DFT results

| Formula | Symmetry | Case | Method | Remark | Result |
|---|---|---|---|---|---|
| SnSiO$_4$ | No. 9 | sheared by +4.5% between the [001] and [010] axes | DFT (PBEsol) | - | elastic strain energy 0.727 meV per atom; σ$_{shear}$ 0.314 GPa |
| AuSnBi | No. 8 | - | HSE06 hybrid DFT | - | density of states within about 0.2 eV of the Fermi energy 0.252 states/eV per atom; ⟨v$_F$⟩ 8.314 10⁵ m/s |
| Ti3MoSe6 | R-3 | - | HSE06 hybrid DFT | doubtful | magnetic moment per atom 0.00 μB/atom |
| C$_5$H$_4$O$_3$ | No. 14 | at 4 gigapascals | r2SCAN+D4 | - | calculated bandgap 3.47 eV |
| Sn$_8$TeO$_7$ | No. 8 | - | rev-vdW-DF2 | - | cell volume per atom 23.2 Å3/atom |
| La$_2$Fe$_2$SiGe$_3$ | No. 6 | - | HISS | - | calculated bandgap 0.00 eV |
| Mo2CrNiN | P4/mmm | on the lattice of Mo2CrPtN | PBEsol+DMFT | - | largest long-lived d-shell local moment in the paramagnetic state 0.948 μ_B; maximum equal-time d-shell moment 2.263 μ_B; effective mass enhancement 1.625 |
| Mg$_2$GaN | No. 166 | - | HSE06 hybrid DFT | - | calculated bandgap 0.00 eV |